Sr2CdFeO4 in I4/mmm, #139 (under biaxial strain of -2.4% in the (100) plane, other dimensions fixed) was studied in DFT-PBEsol, where its mean distance to the nearest neighbour equals 2.085 Å, its shortest distance from Cd to its first shell of neighbours equals 2.201 Å and its longest distance from Cd to its first shell of neighbours equals 2.201 Å.

Nb2O5 in I4/mmm, #139 was studied in DFT-PBE, where its lattice constant a equals 5.253 Å, its lattice constant c equals 9.619 Å, its density equals 3.326 g/cm³ and its mean distance to the nearest neighbour equals 1.911 Å. Experimentally, Nb2O5 (phase not stated) has a density of 4.55 g/cm³.